arsenic monoselenide [No. 166] by r2SCAN+rVV10 => density of states within about 0.4 eV of the Fermi level 0.547 states/eV per atom, highest zone-centre vibration of the computed cell 171.8 cm⁻¹
V2TiMoS8 [Pmm2] by rVV10 => density of states within about 0.4 eV of the Fermi level 0.516 states/eV per atom, spin polarisation near the Fermi level 18.00 %, shear modulus (Hill average) 25.38 GPa, Young's modulus (Hill average) 65.55 GPa, largest spin moment on one atom 0.779 μB, Poisson's ratio (Hill average) 0.292
KTiF₂Br₂ [No. 123] by DFT (LDA) => density of states within about 0.4 eV of the Fermi level 0.421 states/eV per atom, spin polarisation near the Fermi level 92.97 %, largest spin moment on one atom 0.912 μB
ordered SrCo₃Al₀.₅Ga₁.₅ [No. 187] by DFT-r2SCAN => density of states within about 0.4 eV of the Fermi level 0.549 states/eV per atom, spin polarisation near the Fermi level -43.57 %, highest zone-centre vibration of the computed cell 356.8 cm⁻¹, largest spin moment on one atom 1.467 μB, energy of mixing from SrCo3Ga2 and SrCo3Al2 in the P6/mmm structure 1.292 meV/atom